Calculated properties

S substituting for Al at the Σ5 (310)[001] symmetric tilt grain boundary in θ-CuAl2 (2.2 solute atoms per nm²) was studied in r2SCAN + Landauer transport (remark: this method missed its lab check on pure metals' clean boundaries; may include another fault beside the boundary; may not be converged), where its segregation-induced change in GB specific resistance equals 0.337 fΩ m², its RA equals 0.839 fΩ m², its mean electron reflectivity equals 43.7 % and its specific Landauer conductance (per unit area) equals 0.5205 ×10¹⁵ S/m².
the bcc W Σ3 (112)[1-10] coherent twin boundary with S at the boundary (on W sites, solute coverage 2.71 atoms/nm²) was studied in LAK + Landauer transport (remark: the same calculation in r2SCAN missed its lab check on pure metals' clean boundaries; may not be converged), where its segregation-induced change in GB specific resistance equals 0.37 fΩ m², its RA equals 1.47 fΩ m², its mean electron reflectivity equals 51.8 % and its specific Landauer conductance (per unit area) equals 0.3523 ×10¹⁵ S/m².
Cu in fcc Al (at the Σ3 (112)[1-10] STGB) (on Al sites, solute coverage 1.28 atoms/nm²) was studied in LAK + Landauer transport (remark: the same calculation in r2SCAN missed its lab check on pure metals' clean boundaries; the solute changed the boundary's structure; may not be converged), where its segregation-induced change in GB specific resistance equals -0.032 fΩ m², its RA equals 0.319 fΩ m², its mean electron reflectivity equals 30.7 % and its specific Landauer conductance (per unit area) equals 0.9629 ×10¹⁵ S/m².
C at the symmetric Σ9 (114)[1-10] tilt GB in Ir (fcc) (solute in interstitial positions, 0.8 per nm² of boundary area) was studied in LAK + Landauer transport (remark: the same calculation in r2SCAN missed its lab check on pure metals' clean boundaries; a lower structure may exist; may not be converged), where its segregation-induced change in GB specific resistance equals 0.035 fΩ m², its RA equals 0.605 fΩ m², its mean electron reflectivity equals 54.9 % and its specific Landauer conductance (per unit area) equals 0.9077 ×10¹⁵ S/m².
Within LAK + Landauer transport, the Σ7(321)[-111] symmetric tilt GB of CsCl-type RuAl with Ti replacing Ru (solute coverage 1.0 atoms/nm²) (remark: the same calculation in r2SCAN missed its lab check on pure metals' clean boundaries; may not be converged) is found to have a segregation-induced change in GB specific resistance of -0.040 fΩ m², a RA of 1.14 fΩ m², a mean electron reflectivity of 60.9 % and a specific Landauer conductance (per unit area) of 0.5328 ×10¹⁵ S/m².
Within LAK + Landauer transport, the Ru impurity in the coherent twin boundary (Σ3 [1-10](111) symmetric tilt) of FCC Rh (on Rh sites, solute coverage 1.33 atoms/nm²) (remark: the same calculation in r2SCAN missed its lab check on pure metals' clean boundaries; the solute hardly binds there; the solute's site lies off the boundary plane; may not be converged) is found to have a segregation-induced change in GB specific resistance of 0.0129 fΩ m², a RA of 0.0801 fΩ m², a mean electron reflectivity of 15.2 % and a specific Landauer conductance (per unit area) of 1.897 ×10¹⁵ S/m².
Within PBEsol + Landauer transport, Sc at the Σ13 (431)[-111] symmetric tilt grain boundary in bcc Mo (substituting for Mo, 3.95 solute atoms per nm²) (remark: the same calculation in r2SCAN missed its lab check on pure metals' clean boundaries; may not be converged) is found to have a segregation-induced change in GB specific resistance of 0.085 fΩ m², a RA of 0.855 fΩ m², a mean electron reflectivity of 51.2 % and a specific Landauer conductance (per unit area) of 0.5980 ×10¹⁵ S/m².
Within LAK + Landauer transport, tantalum on the Sc sublattice at the Σ5 (310)[001] symmetric tilt grain boundary in L1₂-ordered Al3Sc (solute coverage 0.95 atoms/nm²) (remark: the same calculation in r2SCAN missed its lab check on pure metals' clean boundaries; may not be converged) is found to have a segregation-induced change in GB specific resistance of 0 fΩ m², a RA of 1.81 fΩ m², a mean electron reflectivity of 51.1 % and a specific Landauer conductance (per unit area) of 0.2826 ×10¹⁵ S/m².
Within PBEsol + Landauer transport, F in fcc Cu (at the Σ3 (112)[1-10] STGB) (on Cu sites, solute coverage 3.19 atoms/nm²) (remark: the same calculation in r2SCAN missed its lab check on pure metals' clean boundaries; the solute changed the boundary's structure; may not be converged) is found to have a segregation-induced change in GB specific resistance of 0.388 fΩ m², a RA of 0.492 fΩ m², a mean electron reflectivity of 35.7 % and a specific Landauer conductance (per unit area) of 0.7257 ×10¹⁵ S/m².
Within LAK + Landauer transport, the Mg_Ni defect at the Σ9 (221)[1-10] symmetric tilt GB in CsCl-type NiAl (solute coverage 4.06 atoms/nm²) (remark: the same calculation in r2SCAN missed its lab check on pure metals' clean boundaries; a lower structure may exist; may not be converged) is found to have a segregation-induced change in GB specific resistance of -0.060 fΩ m², a RA of 1.12 fΩ m², a mean electron reflectivity of 54.3 % and a specific Landauer conductance (per unit area) of 0.4837 ×10¹⁵ S/m².
Within r2SCAN + Landauer transport, substitutional Co (Ni site) at the (011) twin boundary of NiSi in the MnP structure (solute coverage 1.51 atoms/nm²) (remark: this method missed its lab check on pure metals' clean boundaries; the solute hardly binds there; the solute's site lies off the boundary plane; may not be converged) is found to have a segregation-induced change in GB specific resistance of 0.4 fΩ m², a RA of 2.24 fΩ m², a mean electron reflectivity of 55.8 % and a specific Landauer conductance (per unit area) of 0.2488 ×10¹⁵ S/m².
Within r2SCAN + Landauer transport, P_Si substitutional defect at the Σ3 (112)/[1-10] symmetric tilt GB in fluorite CoSi2 (solute coverage 2.89 atoms/nm²) (remark: this method missed its lab check on pure metals' clean boundaries; the solute hardly binds there; the solute's site lies off the boundary plane; may not be converged) is found to have a segregation-induced change in GB specific resistance of 0.21 fΩ m², a RA of 1.92 fΩ m², a mean electron reflectivity of 60.8 % and a specific Landauer conductance (per unit area) of 0.3176 ×10¹⁵ S/m².
Ni replacing Si at the (131) twin boundary of C54-type TiSi2 (1.37 solute atoms per nm², axes named a < b < c) was studied in PBEsol + Landauer transport (remark: the same calculation in r2SCAN missed its lab check on pure metals' clean boundaries; may not be converged), where its segregation-induced change in GB specific resistance equals -0.070 fΩ m², its RA equals 1.85 fΩ m², its mean electron reflectivity equals 53.5 % and its specific Landauer conductance (per unit area) equals 0.2898 ×10¹⁵ S/m².